First-principles data

| formula | space group | case | theory | remark | result |
|---|---|---|---|---|---|
| chalcopyrite magnesium germanium phosphide | - | - | hybrid DFT (HSE06) | - | magnetic moment 0.0 μB/atom |
| inverse spinel nickel gallate | Imma | (110) slab | DFT (r2SCAN) | - | E_surf 1.6 J/m2 |
| Ca2Pt2Ga | C2/c | (111) surface | DFT-LDA | - | E_vac − EF 2.9 eV |
| Co9Ge4B2 | I-42m | - | DFT (r2SCAN) | - | theoretical density 8.73 g/cm3; E_hull (compound itself excluded from the hull) 25 meV/atom; atomization energy per atom 4.80 eV per atom; DOS at the Fermi level 0.40 per eV per atom |
| Sr2TaN3 | C2/c | - | DFT (r2SCAN) | - | ΔHf -1.4 eV per atom |
| Ba6In7O16 | I-43d | (100) slab | DFT (r2SCAN) | - | r2SCAN molecular adsorption energy of CH4 -0.24 eV |
| PbCd16Zn7Se16S8 | Pm | - | HSEsol | - | magnetic moment 0.0 μB/atom |
| calcium metaantimonate (CaSb2O6) | P4_2/mnm | (110) slab | r2SCAN+rVV10 | - | E_surf 1.3 J/m2 |
| NdAsO4 | I41/amd | - | hybrid DFT (HSE06) | 4f levels left out | calculated minimum direct band gap 6.11 eV; calculated energy gap including spin-orbit interaction 6.11 eV |
| NiAsO3 | P1 | (2-12) slab | r2SCAN+U | from the mean of two faces 1.0 eV apart | semilocal EA 3.86 eV; VBM depth below vacuum (semi-local functional) 7.02 eV |
| Ni2GaO2(BO3) ludwigite | - | (201) slab | r2SCAN+U | - | E_surf 1.2 J/m2 |
| β-Cu2V2O7 | C2/c | (11-1) surface | DFT (r2SCAN) | - | meta-GGA (r2SCAN) adsorption energy for *H -1.04 eV |